First-principles data

[HSE06@PBE] SnHfO₄(100) slab (Cmmm), 13.5 Å film: ionization energy = 8.7 eV